First-principles data

The reaction [C6H6N]* + Hf(NMe2)4 → NMe2* + [C6H6N]Hf(NMe2)3 (Hf(NMe2)4 = tetrakis(dimethylamido)hafnium) at a full inhibitor layer of aniline (bound by aniline → C6H6N* + ½ H2; 3.9 per nm²) on Cu(100) (clean surface) (supercell area of 1.01 nm²) was studied in r²SCAN+rVV10 (remark: not checked against measurements; a surface atom is drawn up, over an unknown barrier), where its energy of the adsorbed products relative to the separated reactants equals 1.04 eV. The reaction [C4H9S]* + InMe3 → Me* + [C4H9S]InMe2 (InMe3 = trimethylindium) at a full inhibitor layer of butanethiol (bound by BuSH + OH* → C4H9S* + H2O; 3.3 per nm²), less one molecule per cell, on a-HfO<sub>2</sub> (6.7 OH/nm²) (supercell area of 1.19 nm²) was studied in r²SCAN+rVV10 (remark: not checked against measurements; one patch of a glass that a learned potential made), where its ΔE<sub>rxn</sub> (separated reactants → separated products) equals 1.76 eV. The reaction Si-H* + MoOCl4 → Si-Cl* + MoHOCl3 on Si(100)-2×1 fully covered by H–Si–Si–NH<sub>2</sub> dimers with the same orientation along the row (supercell area of 1.18 nm²) was studied in r²SCAN+rVV10 (remark: not checked against measurements), where its energy of the adsorbed products relative to the separated reactants equals -0.93 eV, its ΔE<sub>rxn</sub> (separated reactants → separated products) equals -0.33 eV and its by-product desorption energy equals 0.60 eV. The reaction [C4H9O3P]H* + MoCl5 → [C4H9O3P]MoCl4* + HCl at a full inhibitor layer of butylphosphonic acid (bound by BuPO3H2 → PC4H10O3* + ½ H2; 4.8 per nm²) on bare Pt(111) (1.67 nm² cell) was studied in r²SCAN+rVV10 (remark: not checked against measurements; a chelated product may be lower), where its ΔE<sub>rxn</sub> (separated reactants → separated products) equals 0.55 eV. Within optB88-vdW//r²SCAN+rVV10, the reaction C5H13O2Si* + H2 → C5H14O2Si + H* at a full inhibitor layer of trimethoxy(propyl)silane (bound by Si(nPr)(OMe)3 + H* → SiC5H13O2* + CH4O; 2.0 per nm²) on amorphous WO3 with 4.1 OH per nm² (a model of tungsten's native oxide) (1.46 nm² cell) (remark: r2SCAN+rVV10 missed its lab check on layers' densities and losses; one patch of a glass that a learned potential made) is found to have an energy of the adsorbed products relative to the separated reactants of 1.16 eV, a ΔE<sub>rxn</sub> (separated reactants → separated products) of 2.30 eV and a by-product desorption energy of 1.14 eV. Within optB88-vdW//r²SCAN+rVV10, the reaction [C6H6N]* + Ru(tmm)(CO)3 → [C6H6N]Ru(tmm)(CO)2* + CO (Ru(tmm)(CO)3 = tricarbonyl(trimethylenemethane)ruthenium) at a full inhibitor layer of aniline (bound by aniline + OH* → C6H6N* + H2O; 3.6 per nm²), less one molecule per cell, on native oxide of Co metal (wurtzite CoO(0001) model, 5.7 bridging OH groups per nm²) (supercell area of 1.40 nm²) (remark: not checked against measurements; other bonds change too; this method nearly closes the oxide's gap) is found to have an energy of the adsorbed products relative to the separated reactants of 1.51 eV and a ΔE<sub>rxn</sub> (separated reactants → separated products) of 1.67 eV. The reaction AlMe3 → AlMe2* + Me* (AlMe3 = trimethylaluminium) on model ruthenium native oxide, disordered RuO<sub>2</sub> on Ru(0001), OH density 3.8 per nm² (supercell area of 1.57 nm²) was studied in RPBE//r²SCAN+rVV10 (remark: not checked against measurements; its electronic state is in doubt; one patch of a glass that a learned potential made), where its energy of the adsorbed products relative to the separated reactants equals -0.41 eV. Within optB88-vdW//r²SCAN+rVV10, the reaction RuO4 → RuO3* + O* at a full inhibitor layer of benzaldehyde (bound by benzaldehyde → benzaldehyde*; 2.2 per nm²), less one molecule per cell, on bare TiN(100) slab (supercell area of 1.78 nm²) (remark: not checked against measurements; its electronic state is in doubt; other bonds change too) is found to have an energy of the adsorbed products relative to the separated reactants of -7.67 eV. The reaction Ru(tmm)(CO)3 → Ru(tmm)(CO)2* + CO* (Ru(tmm)(CO)3 = tricarbonyl(trimethylenemethane)ruthenium) at a full inhibitor layer of imidazole (bound by imidazole → C3H3N2* + ½ H2; 4.4 per nm²) on Ru(0001) (clean surface) (supercell area of 1.57 nm²) was studied in rev-vdW-DF2//r²SCAN+rVV10 (remark: not checked against measurements; the inhibitors move aside, over an unknown barrier), where its energy of the adsorbed products relative to the separated reactants equals -0.40 eV. Within optB88-vdW//r²SCAN+rVV10, the reaction [C4H9S]* + MoO2Cl2 → Cl* + [C4H9S]MoO2Cl at a full inhibitor layer of butanethiol (bound by BuSH + OH* → C4H9S* + H2O; 5.8 per nm²) on hydroxylated hexagonal La<sub>2</sub>O<sub>3</sub>(0001) (10.0 OH/nm²) (supercell area of 1.20 nm²) (remark: not checked against measurements; other bonds change too; the slab has a lower form; the surface has many forms, and lower ones may exist) is found to have a ΔE<sub>rxn</sub> (separated reactants → separated products) of -0.14 eV. The reaction O-H* + Ru(EtCp)2 → O-Ru(EtCp)* + EtCpH (Ru(EtCp)2 = bis(ethylcyclopentadienyl)ruthenium) at a full inhibitor layer of aniline (bound by aniline + OH* → C6H6N* + H2O; 4.3 per nm²), less one molecule per cell, on a-InGaZnO<sub>4</sub> (6.9 OH/nm²) (supercell area of 1.16 nm²) was studied in HSE06-D3(BJ)//r²SCAN+rVV10 (remark: not checked against measurements; a spectator ligand has slipped on or left its metal; one patch of a glass that a learned potential made; the slab has a lower form), where its energy of the adsorbed products relative to the separated reactants equals 2.69 eV. The reaction O-H* + Co(iPr-amd)2 → O-Co(iPr-amd)* + HiPr-amd (Co(iPr-amd)2 = bis(N,N'-diisopropylacetamidinato)cobalt) at a full inhibitor layer of (dimethylamino)trimethylsilane (bound by SiMe3(NMe2) + H* → SiC3H9* + C2H7N; 0.7 per nm²) on methylated amorphous SiO2 (a model of SiOCH), with 2.8 Si-CH3 and 1.4 OH per nm² (1.45 nm² cell) was studied in rev-vdW-DF2//r²SCAN+rVV10 (remark: not checked against measurements; one patch of a glass that a learned potential made; the slab may have a lower form), where its ΔE<sub>rxn</sub> (separated reactants → separated products) equals 0.37 eV. The reaction Mo(MeCp)(CO)2(NO) → Mo(CO)2(NO)* + MeCp* (Mo(MeCp)(CO)2(NO) = dicarbonyl(methylcyclopentadienyl)(nitrosyl)molybdenum) on a-Ta<sub>2</sub>O<sub>5</sub> (4.7 OH/nm²) (supercell area of 1.27 nm²) was studied in HSE06-D3(BJ)//r²SCAN+rVV10 (remark: not checked against measurements; one patch of a glass that a learned potential made; the slab has a lower form), where its annealed-surface reaction energy, separated reactants to adsorbed products equals -0.47 eV. Within rev-vdW-DF2//r²SCAN+rVV10, the reaction CoCp2 → C10H9Co* + H* (by C-H scission; CoCp2 = bis(cyclopentadienyl)cobalt) on W(110) (clean surface) (supercell area of 1.13 nm²) (remark: not checked against measurements) is found to have an energy of the adsorbed products relative to the separated reactants of -4.45 eV. The reaction MoO2Cl2 → MoO2Cl2* (in which the surface's Ge-Ge bond parts) on H-terminated Ge(100)-(2×1), one H per surface dimer atom (supercell area of 1.28 nm²) was studied in HSE06-D3(BJ)//r²SCAN+rVV10 (remark: not checked against measurements), where its annealed-surface reaction energy, separated reactants to adsorbed products equals -0.75 eV. Within r²SCAN+rVV10, the reaction HfCp(NMe2)3 → Hf(NMe2)3* + C5H5* (HfCp(NMe2)3 = (cyclopentadienyl)tris(dimethylamido)hafnium) on bare TiC(100) (1.21 nm² cell) (remark: not checked against measurements) is found to have an annealed-surface reaction energy, separated reactants to adsorbed products of -1.02 eV. Within rev-vdW-DF2//r²SCAN+rVV10, the reaction [O]* + MoOF4 → F* + [O]MoOF3* at a full inhibitor layer of acetic acid (bound by AcOH → C2H3O* + O* + ½ H2; 3.9 per nm²) on Mo(110) (clean surface) (supercell area of 1.54 nm²) (remark: not checked against measurements; what leaves is a radical) is found to have a ΔE<sub>rxn</sub> (separated reactants → separated products) of 3.88 eV. Within r²SCAN+rVV10, the reaction Ru(C6H6)(chd) → C12H13Ru* + H* (by C-H scission; Ru(C6H6)(chd) = (benzene)(1,3-cyclohexadiene)ruthenium) on bare C54-TiSi2(001) (1.57 nm² cell) (remark: not checked against measurements; the slab has a lower form) is found to have an annealed-surface reaction energy, separated reactants to adsorbed products of -2.99 eV. Within rev-vdW-DF2//r²SCAN+rVV10, the reaction Ru(PhEt)* + H2 → Ru(H2)* + PhEt (with the co-reactant's H-H bond parted) on amorphous Si3N4 with 4.3 NH2 and 4.3 NH per nm², carrying the product of Ru(PhEt)(Et-chd) → Ru(PhEt)* + Et-chd (supercell area of 1.16 nm²) (remark: not checked against measurements; its edge-sharing tetrahedra may be unusually reactive; one patch of a glass that a learned potential made; the precursor's own reaction is doubtful; the reference surface relaxed to a lower form; the slab has a lower form; the surface rearranged as it relaxed) is found to have a ΔE<sub>rxn</sub> (separated reactants → separated products) of 0.20 eV. Within r²SCAN+rVV10, the reaction MoO2Cl2 → MoO2Cl* + Cl* at a full inhibitor layer of aniline (bound by aniline → C6H6N* + ½ H2; 3.9 per nm²), less one molecule per cell, on clean c-TaN(100), distorted (supercell area of 1.54 nm²) (remark: not checked against measurements; its electronic state is in doubt; the ideal slab's distortion is peculiar to this cell) is found to have an energy of the adsorbed products relative to the separated reactants of -6.75 eV. Within HSE06-D3(BJ)//r²SCAN+rVV10, the reaction Hf(MeCp)2Me2 → C14H19Hf* + H* (by C-H scission; Hf(MeCp)2Me2 = dimethylbis(methylcyclopentadienyl)hafnium) on native oxide of molybdenum, modeled as amorphous MoO<sub>3</sub> with 4.1 OH per nm² (supercell area of 1.46 nm²) (remark: not checked against measurements; one patch of a glass that a learned potential made) is found to have an energy of the adsorbed products relative to the separated reactants of -1.66 eV. The reaction O-H* + Ru(EtCp)(dmpd) → O-Ru(EtCp)* + Hdmpd (Ru(EtCp)(dmpd) = (2,4-dimethylpentadienyl)(ethylcyclopentadienyl)ruthenium) on amorphous TiO2 with 4.1 OH per nm² (1.46 nm² cell) was studied in rev-vdW-DF2//r²SCAN+rVV10 (remark: not checked against measurements; one patch of a glass that a learned potential made), where its overall energy change from isolated reactants to isolated products (with annealing of the surface) equals 0.33 eV. Within HSE06-D3(BJ)//r²SCAN+rVV10, the reaction MoF6 → MoF5* + F* (opening one of the surface's Si-Ge bonds) on Si<sub>0.5</sub>Ge<sub>0.5</sub>(100)-(2×1) slab with one H adsorbed on each atom of the surface dimers (supercell area of 1.22 nm²) (remark: not checked against measurements; its electronic state is in doubt; one random arrangement of the alloy) is found to have an energy of the adsorbed products relative to the separated reactants of -0.72 eV. Within optB88-vdW//r²SCAN+rVV10, the reaction MoCl5 → MoCl4* + Cl* at a full inhibitor layer of trimethoxy(propyl)silane (bound by Si(nPr)(OMe)3 → SiC6H15O3* + ½ H2; 1.4 per nm²), less one molecule per cell, on bare Co(0001) (1.47 nm² cell) (remark: not checked against measurements; its electronic state is in doubt; other bonds change too) is found to have an energy of the adsorbed products relative to the separated reactants of -4.82 eV.